Computed values

Task: estimate the DFT-r2SCAN result for a Zn atom (bonded to 4 O; 2.64 Å from the defect) at an O vacancy holding one H (charge -1; as H on metal; the missing O was bonded to 2 In and 1 Zn; nearest metals Zn at 1.9 Å, In at 2.1 Å, In at 2.2 Å, Zn at 2.6 Å and Zn at 2.9 Å) in indium zinc oxide (amorphous, 1 In per 3 Zn) (remark: not checked against measurements; a learned potential made the glass; it may ionize in a larger cell; metals trap two of the electrons, and in HSE06 such forms are almost never as stable as charge +1; without the cell's charged background, about 0.2 eV higher per unit of positive charge; with the core hole its sign may differ).
Answer: Zn 1s binding energy shift in the initial-state approximation, relative to the Zn mean in the pristine film 0.05 eV and initial-state Zn 1s core-level shift (CLS) from the same atom's binding energy in the pristine structure 0.37 eV

Q: What does DFT-r2SCAN give for hexagonal In1 P1 (space group P63mc, hexagonal) (wurtzite structure, in tension along [2-1-10], other stresses relaxed)?
A: The lowest phonon frequency at 22.5% tensile strain (small-supercell wavevectors, translational modes excluded, negative if imaginary) is 1.04 THz.

Task: estimate the HSE06 on r²SCAN geometries result for a Ga atom (bonded to 4 O; 3.22 Å from the defect) at an O vacancy with one H 4.4 Å away (charge +1; as H on metal; the missing O was bonded to 1 In and 2 Ga; the metals nearest to the vacant site are Ga at 2.1 Å, Ga at 2.5 Å, In at 2.7 Å, In at 3.1 Å and Ga at 3.2 Å) in indium gallium oxide (amorphous, 2 In per 1 Ga) (remark: such values missed their lab check; a learned potential made the glass; the sign means little, as η is near 1).
Answer: ⁷¹Ga quadrupole coupling constant (C_Q) 15.5 MHz

Task: estimate the DD-PBE0 on HSE06 geometries result for the C_O–Ti_Hf pair in orthorhombic Hf1 O2 (space group Pca21, orthorhombic) (charge +1, spin 1/2, on the O site with 3 Hf at a mean 2.10 Å, about C1 symmetry, nucleus: Ti with 6 O at 1.92 to 2.20 Å and 1 C at 1.94 Å, part of the defect, 1.94 Å from the atom with the most spin) (remark: transition-metal guests' couplings missed their lab check; this charge is never the stable one; much of the isotropic part may be the PAW potential's error; the electron may be partly the host's own; the orbital term is left out, and may be large).
Answer: isotropic HFCC of titanium-47 5.36 MHz

Task: estimate the DFT-r2SCAN result for Th diffusion in bulk Ir (remark: this method missed its lab check).
Answer: Q (formation + migration) 3.00 eV

Q: What does HSE06 on r²SCAN geometries give for an O atom (bonded to 2 Ga and 1 Zn at 1.80 to 2.01 Å) in gallium zinc oxide (amorphous, 2 Ga per 1 Zn) (defect-free, quenched sample 6) (remark: such values missed their lab check; a learned potential made the glass)?
A: The oxygen-17 quadrupolar coupling C_Q is 6.06 MHz.

Task: estimate the DD-PBE0 on HSE06 geometries result for the Si_Al–Zr_Al pair in wurtzite AlN (space group P63mc, hexagonal) (charge +1, spin 1/2, about C1 symmetry).
Answer: net spin magnetization summed over all Al sites 0.15 electrons, net spin magnetization summed over all N sites 0.23 electrons, net spin magnetization summed over all Si sites 0.01 electrons and net spin magnetization summed over all Zr sites 0.61 electrons

Q: What does LAK on r²SCAN geometries give for an H atom (of a hydroxyl; nearest O at 0.984 and 1.87 Å; its O has Ga at 1.92 Å (which has 3 O), Zn at 2.09 Å (4 O), Zn at 2.11 Å (4 O)) at an O vacancy holding two H (charge +2; as one H on metal and a hydroxyl; the missing O was bonded to 1 Ga and 3 Zn; nearest metals Ga at 1.6 Å, Zn at 2.1 Å, Zn at 2.1 Å, Zn at 2.6 Å and In at 3.4 Å) in a-InGaZnO (In:Ga:Zn = 1:3:6) (remark: such values missed their lab check, which had only other elements; a learned potential made the glass)?
A: The C_Q (e²qQ/h) of ²H is 0.240 MHz and the electric field gradient asymmetry parameter is 0.05.